monoclinic ordered SnS0.5Se1.5 (#10) was studied in PBE+D3(BJ), where its unit-cell edge length a equals 6.571 Å, its b lattice parameter equals 3.799 Å, its length of lattice vector c equals 11.96 Å, its crystal density equals 5.635 g cm⁻³, its mean NN distance equals 2.684 Å and its conventional unit cell angle β equals 90.06 °.

Within DFT (PBE), the trigonal ordered Cd0.5Hg0.5S0.5Se0.5 (11-20) surface (#156) (film thickness 8.4 Å) is found to have an ionization potential of 5.66 eV.